compound; symmetry; theory; result
C18H26; P-1; r2SCAN+rVV10; "average Bader charge of C -0.03 e; average Bader charge of H 0.02 e"
PbCo₂(HPO₄)(PO₄)(OH)·H₂O; P2₁/m; r2SCAN+U; "average Bader charge of Pb 1.54 e; average Bader charge of Co 1.47 e; average Bader charge of H 0.63 e; average Bader charge of P 3.86 e; average Bader charge of O -1.47 e"
Ag5Cl2F3; C2/m; DFT-r2SCAN; "average Bader charge of Ag 0.69 e; average Bader charge of Cl -0.58 e; average Bader charge of F -0.75 e"
Y₄RuZn₃; Pmmm; DFT-r2SCAN; "average Bader charge of Y 1.49 e; average Bader charge of Ru -2.02 e; average Bader charge of Zn -1.32 e"
ScSb₂S₄Br; C2/m; r2SCAN+rVV10; "average Bader charge of Sc 1.88 e; average Bader charge of Sb 1.29 e; average Bader charge of S -0.94 e; average Bader charge of Br -0.70 e"
Ag₃IrO₄; P4₁22; DFT-r2SCAN; "average Bader charge of Ag 0.63 e; average Bader charge of Ir 1.98 e; average Bader charge of O -0.96 e"
Li₃Sb₁₁S₁₈; P1; r2SCAN+rVV10; "average Bader charge of Li 0.90 e; average Bader charge of Sb 1.27 e; average Bader charge of S -0.92 e"
RaAc₂PdO₅; P4/mbm; DFT-r2SCAN; "average Bader charge of Ra 1.59 e; average Bader charge of Pd 0.71 e; average Bader charge of Ac 2.21 e; average Bader charge of O -1.34 e"
MnTe₆O₁₃; R-3; r2SCAN+U; "average Bader charge of Mn 1.61 e; average Bader charge of Te 2.42 e; average Bader charge of O -1.24 e"
C₁₆H₁₃ClOS; Cc; r2SCAN+rVV10; "average Bader charge of C 0.02 e; average Bader charge of H 0.08 e; average Bader charge of O -1.19 e; average Bader charge of S 0.11 e; average Bader charge of Cl -0.27 e"
Ca₂YPaN₄; P2/m; DFT-r2SCAN; "average Bader charge of Ca 1.46 e; average Bader charge of Y 1.99 e; average Bader charge of Pa 2.46 e; average Bader charge of N -1.84 e"
NaVOF₄·H₂O; Pna2₁; DFT-r2SCAN; "average Bader charge of Na 0.91 e; average Bader charge of V 2.46 e; average Bader charge of O -0.96 e; average Bader charge of H 0.63 e; average Bader charge of F -0.68 e"